Calculated properties

compound & symmetry & case & functional & remark & result \\
\hline
YMnC2 & P63/mmc & Cl substituting for C, 1 in 16 & DFT-PBEsol & - & electronic DOS in a window of about ±0.4 eV centered on the Fermi energy 0.497 states/eV per atom; spin polarization near the Fermi level 12.58 %; net spin magnetization integrated over the cell 16.45 μB; maximum site-projected spin moment 2.243 μB \\
InMnI3 & C2/m, monoclinic & (110) surface plane, 8.5 Å thick layer & PBEsol+DMFT & not the ground state & maximum long-time d-shell magnetic moment in the paramagnetic phase 4.843 μB; largest instantaneous d-shell magnetic moment 4.859 μB \\